First-principles data

Ca3PtZn2 in Pnma was studied in r²SCAN, where its formation energy equals -0.54 eV per atom. Bi2Ga4O9 in P21212 was studied in r²SCAN, where its formation energy equals -1.83 eV per atom. Within r²SCAN, CaCd2Sb2 in P-3m1 is found to have a formation energy of -0.59 eV per atom. Within r²SCAN, KScGe2O6 in C2/c is found to have a formation energy of -2.43 eV per atom. La2FeGaO6 in P21/c was studied in r2SCAN+U, where its formation energy equals -2.94 eV per atom. Within r2SCAN+rVV10, AlGeSe in R-3m is found to have a formation energy of -0.58 eV per atom. Within r²SCAN, BaIrO4 in P-1 is found to have a formation energy of -1.58 eV per atom. Within r²SCAN, CrB2 in R-3m is found to have a formation energy of -0.34 eV per atom. Measurements on CrB2 (hexagonal, P6/mmm) find a formation enthalpy of -129.8 kJ/mol. CuAl2AsSe2 in I-4m2 was studied in r2SCAN+rVV10, where its formation energy equals -0.68 eV per atom. Within r²SCAN, Ti6Ni7 in I4/mmm is found to have a formation energy of -0.36 eV per atom. La2Cu5Ge3 in P4mm was studied in r²SCAN, where its formation energy equals -0.47 eV per atom. Within r2SCAN+U, MnTaO4 in P-1 is found to have a formation energy of -2.71 eV per atom. Within r2SCAN+rVV10, PbCu2TeSe2 in Cmc21 is found to have a formation energy of -0.20 eV per atom. Within r2SCAN+rVV10, Cs2PdBi2 in Cmcm is found to have a formation energy of -0.51 eV per atom. Within r²SCAN, SnGe3 in P-4m2 is found to have a formation energy of 0.05 eV per atom. Tl3NbO4 in P63 was studied in r2SCANh, where its formation energy equals -1.71 eV per atom. Ho4GaGe3 in Pmm2 was studied in r²SCAN, where its formation energy equals -0.94 eV per atom. Within r²SCAN, LiNi2Al8 in P21/c is found to have a formation energy of -0.31 eV per atom. Within r²SCAN, Y3ZrN4 in R-3m is found to have a formation energy of -1.97 eV per atom. Within r²SCAN, Cr2Ru in Fd-3m is found to have a formation energy of 0.22 eV per atom. Within r2SCAN+rVV10, Cd8Te7S in F-43m is found to have a formation energy of -0.54 eV per atom. SbS2 in P21 was studied in r2SCAN+rVV10, where its formation energy equals -0.24 eV per atom. Within r²SCAN, LaRhGa4Ge2 in P4/mmm is found to have a formation energy of -0.54 eV per atom. Within HSE, Zn2OSe in I-42d is found to have a formation energy of -1.10 eV per atom.